Computed values

Formula	System	Functional	Remark	Result
clean C54-TiSi2(001) surface	inhibitor layer of pyridine (bound by pyridine → C5H4N* + H*), surface cell area 1.57 nm², 0.6 molecules nm⁻²	r2SCAN+rVV10	the slab has a lower form	mean interatomic distance of the C-Ti bonds to the surface 2.63 Å; mean interatomic distance of the C-Si bonds to the surface 1.87 Å; mean interatomic distance of the N-Ti bonds to the surface 2.18 Å; mean Q_Bader of a molecule's largest adsorbed fragment -1.04 e; supercell dipole moment change from the uninhibited surface, positive when the positive end points to the vacuum 0.30 e Å
bare TiN(100)	inhibitor layer of pyridine (bound by pyridine → C5H4N* + ½ H2), 1.78 nm² cell, 0.6 molecules per nm²	r2SCAN+rVV10	its electronic state is in doubt	mean interatomic distance of the C-Ti bonds to the surface 2.22 Å; mean interatomic distance of the N-Ti bonds to the surface 2.21 Å; mean Q_Bader of a molecule's largest adsorbed fragment -0.65 e; supercell dipole moment change from the uninhibited surface, positive when the positive end points to the vacuum 0.03 e Å